Calculations on O_{N}–Mn_{Ga} in wurtzite GaN (charge 0, spin 5/2, about Cs symmetry, nucleus: Ga with 4 N at 1.90 to 1.96 Å, 3.2 Å from the atom with the most spin) with r²SCAN on HSE06 geometries (remark: the isotropic part lacks core polarization; in a test radical the isotropic part was over 25% off the all-electron value) yield an A_iso(⁶⁹Ga) of 10.5 MHz and an anisotropic part (A∥ − a_iso)/2 of the ⁶⁹Ga hyperfine interaction of 0.71 MHz.
Calculations on Ga on As's site next to Ga on As's site in zinc-blende GaAs (space group F-43m) (charge +1, spin 1/2, about Cs symmetry, nucleus: Ga with 4 As at 2.44 to 2.45 Å, 5.72 Å from the atom with the most spin, mean of 2 alike) with hybrid DFT (HSE06) (remark: the ground state is unsure; the isotropic part lacks core polarization) yield an A_iso(⁶⁹Ga) of 25.0 MHz and an anisotropic part (A∥ − a_iso)/2 of the ⁶⁹Ga hyperfine interaction of 7.23 MHz.
Calculations on vanadium (V, which isn't a vacancy) on Ga's site in beta-Ga2O3 (space group C2/m) (charge 0, spin 1, on the Ga site with 6 O at a mean 2.00 Å, about Cs symmetry, nucleus: Ga with 4 O at 1.83 to 1.86 Å, 3.43 Å from the atom with the most spin, mean of 2 alike) with r²SCAN on HSE06 geometries (remark: the isotropic part lacks core polarization; in a test radical the isotropic part was over 25% off the all-electron value) yield an A_iso(⁶⁹Ga) of 8.26 MHz and an anisotropic part (A∥ − a_iso)/2 of the ⁶⁹Ga hyperfine interaction of 0.61 MHz.